{"compound": "SnZnCdSb2Te", "space_group": "P3m1", "system": "temperature: 300", "method": "a constant relaxation time in r2SCAN", "Seebeck coefficient without doping at 300 K [μV/K]": -34}
{"compound": "ScNiSe", "space_group": "P-1", "method": "r2SCAN+rVV10", "remark": "the magnetic order is undecided", "largest atomic moment [μB]": 0.53, "magnetisation [T]": 0.06, "size of the spin polarisation at Fermi level [%]": 30, "lead of parallel spins over the best other order [meV per magnetic atom]": 0.0}
{"compound": "famatinite Ga0.75Al0.25As", "method": "r²SCAN", "formation energy [eV/atom]": -0.49}
{"compound": "SnAlFe2", "space_group": "P4/nmm", "method": "r²SCAN", "formation energy [eV/atom]": -0.06}
{"compound": "Ge2TcO6", "space_group": "Pbcn", "method": "HSE06", "computed band gap [eV]": 3.01}
{"compound": "CoMo8W7", "space_group": "Pm-3m", "method": "r²SCAN", "formation energy [eV/atom]": 0.06}
{"compound": "Rb12AlGe4NbS18", "space_group": "Cm", "method": "r2SCAN+rVV10", "computed band gap [eV]": 0.91}
{"compound": "Pd6FeTm", "space_group": "P4/mmm", "method": "r²SCAN", "energy above competing phases [meV/atom]": 30, "states at Fermi level [per eV per atom]": 0.48}
{"compound": "Li5AsO", "space_group": "P2_1/m", "method": "r2SCAN+rVV10", "formation energy [eV/atom]": -1.30}
{"compound": "WAl3O6", "space_group": "R32", "method": "HSE06", "computed band gap [eV]": 2.02}
{"compound": "Zr2HfC", "space_group": "Cm", "system": "nonmagnetic calculation", "method": "r²SCAN", "computed band gap [eV]": 0.00}
{"compound": "BrF5", "space_group": "Pnma", "method": "HSE06", "computed least direct gap [eV]": 5.45}